Simulation summary

Mg2Cd2Se3Te [#156]
functional: DFT (r2SCAN)
average volume per atom: 29.1 Å³ per atom

barium molybdenum selenide BaMoSe3 [#194]
functional: MS1
average volume per atom: 26.5 Å³ per atom

CrZn [P4/nmm], on the lattice of CrAl
functional: DFT-PBEsol
D(E) averaged from about 0.2 eV below to about 0.2 eV above E_F: 0.751 states/eV per atom
Fermi-surface average of v_F: 2.527 10⁵ m/s

calcium iron lead carbide Ca2Fe2Pb2C [#12], -1.5% biaxial strain in the (001) plane
functional: DFT (r2SCAN)
D(E) averaged from about 0.2 eV below to about 0.2 eV above E_F: 0.515 states/eV per atom
strain-induced change in total energy: 3.186 meV atom⁻¹
average of the two in-plane principal stresses (tension taken as positive): -1.598 GPa

Y3Sc3Zn2N2 [R-3m]
functional: DFT (r2SCAN)
calculated bandgap energy: 0.00 eV

rubidium hafnium sulfide Rb4HfS4 [#121]
functional: GW (G0W0 from r2SCAN)
calculated bandgap energy: 4.38 eV

Sr-Ag-Pd compound SrAg2Pd [#63]
functional: DFT (r2SCAN)
formation enthalpy: -0.34 eV atom⁻¹

chalcostibite copper antimony disulphide [#62], at 4.5 GPa
functional: hybrid DFT (HSE06)
calculated smallest direct gap: 1.904 eV
experimental value: CuSbS2 (Pnma) at ambient pressure: smallest direct gap 1.6 eV (300 K, optical absorption)

Mg7Zn [P-6m2], +1% uniaxial strain along [1-100], other dimensions held
functional: BEEF-vdW
remark: doubtful
D(E) averaged from about 0.2 eV below to about 0.2 eV above E_F: 0.341 states/eV per atom

tungsten molybdenum oxide WMoO6, 2D form, -1% biaxial strain in its plane
functional: DFT (LDA)
remark: doubtful
electron affinity: 7.90 eV

La-Au-Ga compound La3Au2Ga2 [#12]
functional: hybrid DFT (HSE06)
calculated bandgap energy: 0.00 eV

cesium calcium tin oxide Cs2CaSnO4 [#1]
functional: SevenNet-l3i5 (machine-learned potential)
average volume per atom: 18.2 Å³ per atom

potassium nickel cobalt hydride K2NiCoH6 [#164]
functional: hybrid DFT (HSE06)
net spin moment: 0.10 μ_B/atom

cesium palladium hydride Cs2PdH6 [#225]
functional: PET-MAD-S 1.6 (machine-learned potential)
bulk modulus: 12 GPa

lithium magnesium iodide Li2MgI4 [#65]
functional: DFT (r2SCAN)
formation enthalpy: -1.45 eV atom⁻¹

Cs2KVBr6 [Fm-3m], no spin
functional: mTASK
calculated bandgap energy: 0.00 eV